Simulation summary

- B3 BeS: GGA-PBE calculated band gap 3.98 eV; vs experiment: band gap = 5.5 eV
- tetragonal HfTaNb2C4 in P4/mmm: GGA-PBEsol lowest optical phonon at the zone centre (negative if imaginary) 151.4 cm⁻¹, resistivity from phonons at 300 K (in the basal plane) 18.82 μΩ cm, resistivity from phonons at 300 K (along c) 17.55 μΩ cm, electron-phonon coupling constant λ 0.692, electrons' mean free path at 300 K 4.963 nm